When a (11-20)-oriented surface of CrIr (P-6m2, no. 187) (6.6 Å film) is calculated with hybrid DFT (HSE06), the work function Φ is 4.62 eV.